First-principles data

Within PET-MAD-S 1.6 (machine-learned potential), the (010) surface of IrPtSi2 (P21/m) (7.2 Å film) is found to have an E_surf of 1.90 J m⁻².

orthorhombic W2Ti (100) (#69) (slab thickness = 4.7 Å) was studied in DFT (PBE) (remark: doubtful: it includes the strain energy of another functional's geometry), where its E_surf equals 3.13 J m⁻².

3R-copper indium oxide (10-10) (slab thickness = 5.7 Å) was studied in PET-OMat-S+D3(BJ) (machine-learned potential), where its E_surf equals 1.46 J m⁻².

The (0001) surface of α-quartz SiO2 (P3121) (5.5 Å film) was studied in non-SCC DFTB (tight binding), where its E_surf equals 1.60 J m⁻². Experiment gives SiO2 (quartz, P3121) a mean surface energy of 0.78 J/m² (powder).

The (11-20) surface of CdHgSe2 (P3m1) (8.7 Å film) was studied in DFT (PBEsol), where its E_surf equals 0.23 J m⁻².

Within DFT (r2SCAN), monoclinic MoHfAs4 (010) (#8) (slab thickness = 10.1 Å) (remark: doubtful: it includes the strain energy of another functional's geometry) is found to have an E_surf of 1.54 J m⁻².

WC-type niobium nitride (11-20) (slab thickness = 14.6 Å) was studied in r2SCAN+rVV10, where its E_surf equals 3.54 J m⁻².

The (100) surface of MnP-type NiSi (Pnma) (7.8 Å film) was studied in DFT (r2SCAN), where its E_surf equals 2.34 J m⁻².

Within r2SCAN+D4, orthorhombic Cu2SrO3 (100) (#59) (slab thickness = 4.0 Å) is found to have an E_surf of 1.16 J m⁻².

Within DFT (PBE), cubic AlMoTi2 (110) (#225) (slab thickness = 8.9 Å) (remark: doubtful: it includes the strain energy of another functional's geometry) is found to have an E_surf of 2.04 J m⁻².

Within DFT (r2SCAN), orthorhombic Ni2RuSi6 (001) (#71) (slab thickness = 5.8 Å) (remark: doubtful: it includes the strain energy of another functional's geometry) is found to have an E_surf of 1.78 J m⁻².

orthorhombic Al3Zn2 (010) (#71) (slab thickness = 21.3 Å) was studied in DFT (PBEsol), where its E_surf equals 1.05 J m⁻².

Within PET-OMat-S (machine-learned potential), monoclinic InAl5N6 (010) (#12) (slab thickness = 13.3 Å) is found to have an E_surf of 3.09 J m⁻².

Within WC, the (110) surface of VMn (Pm-3m) (6.1 Å film) (remark: doubtful: it includes the strain energy of another functional's geometry) is found to have an E_surf of 3.47 J m⁻².

Within PET-MAD-S 1.6 (machine-learned potential), gallium nitride (10-10) (slab thickness = 5.5 Å) is found to have an E_surf of 1.68 J m⁻².

γ-lithium aluminate (001) (slab thickness = 4.7 Å) was studied in DFT (PBEsol), where its E_surf equals 1.72 J m⁻².

Within WC, trigonal Cd2MgSeTe2 (11-20) (#156) (slab thickness = 6.8 Å) (remark: doubtful: it includes the strain energy of another functional's geometry) is found to have an E_surf of 0.36 J m⁻².

Within PET-OMat-S (machine-learned potential), orthorhombic TiWO4 (100) (#44) (slab thickness = 6.0 Å) is found to have an E_surf of 0.44 J m⁻².

Within DFT (PBEsol), the (001) surface of TiGeSi (C2/c) (10.7 Å film) (remark: doubtful: it includes the strain energy of another functional's geometry) is found to have an E_surf of 1.90 J m⁻².

tetragonal zirconia (100) (#137) (slab thickness = 7.2 Å) was studied in DFT (LDA), where its E_surf equals 1.43 J m⁻². Experiment gives ZrO2 (tetragonal, P42/nmc) a mean surface energy of 0.9 J/m² (powder, nanostructure, surface enthalpy, nanocrystalline, area from XRD crystallite size, oxide melt solution calorimetry).

Within DFT (r2SCAN), orthorhombic Mo2WSi6 (001) (#21) (slab thickness = 13.2 Å) is found to have an E_surf of 2.06 J m⁻².

Within DFT (r2SCAN), AlB2-type magnesium diboride (11-20) (#191) (slab thickness = 4.6 Å) (remark: doubtful: it includes the strain energy of another functional's geometry) is found to have an E_surf of 2.68 J m⁻².

Within DFT (PBE), monoclinic AlCu5 (001) (#10) (slab thickness = 6.3 Å) is found to have an E_surf of 1.34 J m⁻².

rhombohedral yttrium oxide (0001) (#167) (slab thickness = 5.0 Å) was studied in DFT (PBEsol), where its E_surf equals 1.42 J m⁻². Experimentally, Y2O3 (cubic, Ia-3) has a mean surface energy of 1.66 J/m² (surface enthalpy).

The (10-10) surface of In6P3SbAs2 (P31m) (19.2 Å film) was studied in PBE+D3(BJ) (remark: doubtful: it includes the strain energy of another functional's geometry), where its E_surf equals 0.66 J m⁻².

cubic Al12Mo (001) (#204) (slab thickness = 7.6 Å) was studied in PET-OMAD-S (machine-learned potential), where its E_surf equals 1.25 J m⁻².

The (11-20) surface of CdZnTe2 (P3m1) (11.3 Å film) was studied in DFT (PBE), where its E_surf equals 0.15 J m⁻².

alpha-diplatinum silicide (100) (slab thickness = 9.8 Å) was studied in DFT (r2SCAN) (remark: doubtful: it includes the strain energy of another functional's geometry), where its E_surf equals 1.63 J m⁻².

Within DFT (r2SCAN), the (11-20) surface of InGaSb2 (P3m1) (4.5 Å film) (remark: doubtful: it includes the strain energy of another functional's geometry) is found to have an E_surf of 0.36 J m⁻².

monoclinic MoTaO4 (001) (#14) (slab thickness = 7.4 Å) was studied in DFT (PBEsol) (remark: doubtful: it includes the strain energy of another functional's geometry), where its E_surf equals 1.54 J m⁻².

The (100) surface of tetragonal ZrOS (P4/nmm) (9.0 Å film) was studied in DFT (r2SCAN), where its E_surf equals 0.98 J m⁻².

Within DFT (PBEsol), orthorhombic Al2NiCo (010) (#26) (slab thickness = 9.8 Å) is found to have an E_surf of 2.14 J m⁻².